- Pt5ZnP (space group P4/mmm, no. 123): DFT (PBEsol) lowest zone-center optical phonon frequency (negative if imaginary) 63.78 cm⁻¹